DFT results

rock-salt NaI, at 0.5 gigapascals | HSE06@PBE | calculated band gap 4.74 eV [measured: NaI (rock salt, Fm-3m) at ambient pressure: band gap = 5.9 eV (mostly low-temperature values)]
B20 PtGa | PBE | calculated band gap 0.00 eV [measured: band gap = 0 eV (B20, a metal, no gap)]
NaCl-type BaS, at 6 gigapascals | PBE0 | calculated band gap 3.64 eV [measured: BaS (Fm-3m) at ambient pressure: band gap = 3.78 eV]
cubic BP | PBE | calculated band gap 1.26 eV [measured: band gap = 2.0 eV (zinc blende)]
Be2C (beryllium carbide) in Fm-3m, (001)-plane biaxial strain: -1.5% | HSE06@PBE | calculated band gap 1.81 eV
half-Heusler TiPtGe | LAK | calculated band gap 1.16 eV
C in Fd-3m | GW (G0W0@LDA) | calculated band gap 5.63 eV [measured: band gap = 5.48 eV (diamond, 298 K)]
K2NaInF6 in Fm-3m | PBEsol | calculated band gap 5.38 eV